Calculated properties

compound  space group  system  functional  result  experimental value
FeCo6Ga3  R3m  -  DFT (r2SCAN)  density 8.92 g/cm³; decomposition energy (negative if stable) 2 meV/atom; cohesive energy of the solid 4.33 eV atom⁻¹; total DOS at the Fermi energy 0.24 per eV per atom  -
AuSiP  R3m  -  r²SCAN+rVV10  density 7.07 g/cm³; decomposition energy (negative if stable) -97 meV/atom; cohesive energy of the solid 4.26 eV atom⁻¹  -
SbB3O6  C2  -  DFT (r2SCAN)  density 3.76 g/cm³; decomposition energy (negative if stable) -26 meV/atom; cohesive energy of the solid 6.10 eV atom⁻¹  -
Ti3ON  R3c  -  DFT (LDA)  density 5.44 g/cm³; decomposition energy (negative if stable) 33 meV/atom; total DOS at the Fermi energy 0.67 per eV per atom  -
Zr5Si3N  P63/mcm  -  DFT (r2SCAN)  density 6.04 g/cm³; decomposition energy (negative if stable) 0 meV/atom; cohesive energy of the solid 6.42 eV atom⁻¹; total DOS at the Fermi energy 0.36 per eV per atom  -
K2Ba8O8(O2)  P1  -  r²SCAN+rVV10  density 5.26 g/cm³; decomposition energy (negative if stable) 80 meV/atom; cohesive energy of the solid 4.84 eV atom⁻¹  -
YZr2Sn  Cmcm  -  DFT (r2SCAN)  density 6.65 g/cm³; decomposition energy (negative if stable) 205 meV/atom; cohesive energy of the solid 5.03 eV atom⁻¹; total DOS at the Fermi energy 1.09 per eV per atom  -
sodium gadolinium sulfide (NaGdS2)  R-3m  -  r²SCAN+rVV10  density 4.45 g/cm³; decomposition energy (negative if stable) -118 meV/atom; cohesive energy of the solid 5.00 eV atom⁻¹  -
NaCu7In8S16  I-4  -  r²SCANh  density 4.53 g/cm³; decomposition energy (negative if stable) 18 meV/atom  -
aluminium trichloride (AlCl3)  C2/m  non-spin-polarized  DFT (r2SCAN)  density 2.37 g/cm³; cohesive energy of the solid 3.65 eV atom⁻¹  AlCl3 (C2/m): cohesive energy 3.59 eV per atom (heats of formation); AlCl3 (D015, C2/m): density 2.44 g/cm³
Zn16Sn16As24N8Cl  P2  no spin  DFT (r2SCAN)  density 5.73 g/cm³; cohesive energy of the solid 2.93 eV atom⁻¹; total DOS at the Fermi energy 0.087 per eV per atom  -
Ta2MoN2  I4/mmm  -  DFT (r2SCAN)  density 13.77 g/cm³; decomposition energy (negative if stable) 64 meV/atom; cohesive energy of the solid 7.25 eV atom⁻¹; total DOS at the Fermi energy 0.31 per eV per atom  -
molybdenum boron carbide (Mo2BC)  Cmcm  -  DFT (r2SCAN)  density 8.62 g/cm³; decomposition energy (negative if stable) 62 meV/atom; cohesive energy of the solid 6.53 eV atom⁻¹; total DOS at the Fermi energy 0.36 per eV per atom  density 8.74 g/cm³ (from unit cell)
Ti3SnO8  P-421m  -  DFT (r2SCAN)  density 4.99 g/cm³; decomposition energy (negative if stable) 29 meV/atom; cohesive energy of the solid 6.27 eV atom⁻¹  -
Sc3RuSi3  Pnma  -  DFT (r2SCAN)  density 4.44 g/cm³; decomposition energy (negative if stable) -6 meV/atom; cohesive energy of the solid 5.55 eV atom⁻¹; total DOS at the Fermi energy 0.44 per eV per atom  -
DyNi4In6  P-6m2  -  DFT (r2SCAN)  density 8.96 g/cm³; decomposition energy (negative if stable) 106 meV/atom; total DOS at the Fermi energy 0.53 per eV per atom  -
Mg6GaSn2  P-62m  -  DFT (r2SCAN)  density 3.75 g/cm³; decomposition energy (negative if stable) 45 meV/atom; cohesive energy of the solid 2.35 eV atom⁻¹; total DOS at the Fermi energy 0.22 per eV per atom  -
(XeF2)(IF5)  I4/m  -  r²SCAN+rVV10  density 4.38 g/cm³; decomposition energy (negative if stable) -20 meV/atom; cohesive energy of the solid 2.25 eV atom⁻¹  density 4.05 g/cm³ (single crystal, X-ray density, X-ray diffraction)
Sc5Te2  Cmcm  -  DFT (r2SCAN)  density 4.94 g/cm³; decomposition energy (negative if stable) 47 meV/atom; cohesive energy of the solid 4.27 eV atom⁻¹; total DOS at the Fermi energy 0.77 per eV per atom  -
Sr-celsian (strontium aluminosilicate)  C2/c  -  DFT (r2SCAN)  density 3.07 g/cm³; decomposition energy (negative if stable) 8 meV/atom; cohesive energy of the solid 6.42 eV atom⁻¹  density 3.08 g/cm³ (monocelsian)
Ge32OSe31  Pm-3m  -  DFT (r2SCAN)  density 5.68 g/cm³; decomposition energy (negative if stable) 141 meV/atom; cohesive energy of the solid 3.33 eV atom⁻¹; total DOS at the Fermi energy 0.02 per eV per atom  -
ZnGaSbTe  R3m  -  r²SCAN+rVV10  density 5.62 g/cm³; decomposition energy (negative if stable) 25 meV/atom; cohesive energy of the solid 2.83 eV atom⁻¹  -
Ir3Si  Cmcm  -  DFT (r2SCAN)  density 17.91 g/cm³; decomposition energy (negative if stable) 220 meV/atom; cohesive energy of the solid 6.71 eV atom⁻¹; total DOS at the Fermi energy 0.78 per eV per atom  Ir3Si (I4/mcm): density 18.511 g/cm³ (X-ray)
HoTaN2  R-3m  -  DFT (r2SCAN)  density 12.94 g/cm³; total DOS at the Fermi energy 0.315 per eV per atom  -